Computed values

When cubic SrVO₃ (+6.75% [110]/[001] shear strain) is calculated with DFT (r2SCAN), the mean nearest-neighbour distance is 2.067 Å, the minimum distance from Sr to its nearest neighbors is 2.651 Å and the maximum first-shell bond length around strontium is 2.781 Å.

We ran DFT (r2SCAN) on Y4Au4SiGe3 (space group Cm) (+2.4% biaxial strain in the (010) plane, other dimensions held) and found that its mean nearest-neighbour distance is 2.739 Å, its minimum distance from Si to its nearest neighbors is 2.540 Å and its maximum first-shell bond length around silicon is 2.547 Å.

When trigonal yttrium(III) selenide (space group #164) (+1.5% [11̄00]/[0001] shear strain) is calculated with DFT-PBEsol, the mean nearest-neighbour distance is 2.818 Å, the minimum distance from Y to its nearest neighbors is 2.748 Å and the maximum first-shell bond length around yttrium is 3.146 Å.

When Ga2Te5 (space group I4/m) (+3.38% shear strain between [001] and [100]) is calculated with hybrid DFT (HSE06), the mean nearest-neighbour distance is 2.696 Å, the minimum distance from Ga to its nearest neighbors is 2.644 Å and the maximum first-shell bond length around gallium is 2.651 Å.

We ran DFT-PBEsol on LiZn2ScO4 (space group I-42m) (on the lattice of LiZn2GaO4) and found that its mean nearest-neighbour distance is 1.932 Å and its avg. NN distance at the Sc site (4 neighbors) is 1.965 Å.

When AsCl5 (space group P63/mmc) (on the lattice of SbCl5) is calculated with HSE06+D3, the mean nearest-neighbour distance is 2.167 Å and the avg. NN distance at the As site (5 neighbors) is 2.173 Å.

When Pb2MgSeTe2 (space group I4/mmm) (on the lattice of Pb2CdSeTe2) is calculated with DFT (r2SCAN), the mean nearest-neighbour distance is 2.859 Å and the avg. NN distance at the Mg site (6 neighbors) is 3.091 Å.

We ran DFT (r2SCAN) on MgGeTeO6 (space group P312) (on the lattice of CdGeTeO6) and found that its mean nearest-neighbour distance is 1.968 Å and its avg. NN distance at the Mg site (6 neighbors) is 2.289 Å.

We ran r2SCAN+rVV10 on hexagonal NbMoSeTe₃ (space group #187) (-2.25% strain along [11̄00], no Poisson relaxation) and found that its mean nearest-neighbour distance is 2.696 Å, its minimum distance from Nb to its nearest neighbors is 2.603 Å and its maximum first-shell bond length around niobium is 2.778 Å.

We ran r2SCAN+rVV10 on hexagonal AlB₃N₃Sb (space group #187) (cell parameters taken from AlB₃N₃As) and found that its mean nearest-neighbour distance is 1.821 Å and its avg. NN distance at the Sb site (3 neighbors) is 1.821 Å.

We ran DFT (r2SCAN) on Ti3Ru2Cu (space group P4/mmm) (+2.4% uniaxial strain along [001], other dimensions held) and found that its mean nearest-neighbour distance is 2.668 Å, its minimum distance from Ti to its nearest neighbors is 2.659 Å and its maximum first-shell bond length around titanium is 2.694 Å.

When Hg6S4SeTe (space group P3m1) (-3% uniaxial strain along [11-20], other dimensions held) is calculated with DFT (r2SCAN), the mean nearest-neighbour distance is 2.574 Å, the minimum distance from Se to its nearest neighbors is 2.639 Å and the maximum first-shell bond length around selenium is 2.662 Å.

We ran DFT (r2SCAN) on orthorhombic ScAgTiSe₄ (scandium silver titanium selenide) (space group #74) (cell parameters taken from ScAgZrSe₄) and found that its mean nearest-neighbour distance is 2.635 Å and its avg. NN distance at the Ti site (6 neighbors) is 2.630 Å.

We ran DFT (r2SCAN) on cubic Al₄As₃N (space group #221) (cell parameters taken from Ga₄As₃N) and found that its mean nearest-neighbour distance is 2.564 Å and its avg. NN distance at the Al site (6 neighbors) is 2.564 Å.

We ran DFT-PBEsol on orthorhombic zinc metasilicate (space group #38) (cell parameters taken from ZnGeO₃) and found that its mean nearest-neighbour distance is 1.740 Å and its avg. NN distance at the Si site (4 neighbors) is 1.690 Å.

We ran DFT-PBEsol on PtF4 (space group I41md) (+1.5% uniaxial strain along [110], other dimensions held) and found that its mean nearest-neighbour distance is 1.909 Å.